First-principles data

- amorphous SiO2 surface carrying 4.1 × 10¹⁴ OH/cm², band of the Si-O stretch of OH bonded to Si (mixed with the motion of the slab's own bonds; the higher in wavenumber of 2 such; one mode per cell) at the reacting site before the step O-H* + SiPh(OMe)3 → O-SiPh(OMe)2* + MeOH, cell covering 1.5 square nanometres: rev-vdW-DF2 (remark: not checked against measurements; one small patch, and a learned potential made the glass) IIR per cell (E ⊥ surface) 48 km/mol
- bare Si(001)-2×1, band of the twist of SiH2 bonded to C and Si (one mode per cell) at the reacting site after the step Si2H6(g) → Si2H5* + H* (at the two atoms of one dimer (bare Si and bare C)), cell covering 2.4 square nanometres: rev-vdW-DF2 (remark: not checked against measurements; the product may have lower forms) IIR per cell (E ⊥ surface) 1.0 km/mol